Computed values

Within r2SCAN meta-GGA, a (011) slab of Zn7Ge(SH)8Cl8 (P1, triclinic) is found to have a γ_surf of 0.18 J m-2. A (01-11) slab of Ac2O3 (actinium(III) oxide) (P-3m1, trigonal) was studied in r2SCAN meta-GGA, where its γ_surf equals 0.71 J m-2. A (114) slab of ThSi (thorium monosilicide) (I4_1/amd, tetragonal) was studied in r2SCAN+rVV10, where its γ_surf equals 1.41 J m-2. Within r2SCAN+rVV10, a (10-14) slab of AgBiS2 (silver bismuth disulfide) (R-3m, rhombohedral) is found to have a γ_surf of 0.48 J m-2. Within r2SCAN meta-GGA, a (011) slab of Ir3Si4 (Pnma, orthorhombic) is found to have a γ_surf of 1.57 J m-2. A (010) slab of Rb3VO4 (rubidium orthovanadate) (Pnma, orthorhombic) was studied in r2SCAN meta-GGA, where its γ_surf equals 0.34 J m-2. A (123) slab of YCuF4 (I4_1/a, tetragonal) was studied in r2SCAN meta-GGA (remark: perhaps lowered by a distortion), where its γ_surf equals 0.43 J m-2. A (40-3) slab of Nb2PtTe6 (C2/m, monoclinic) was studied in r2SCAN+D4, where its γ_surf equals 0.25 J m-2.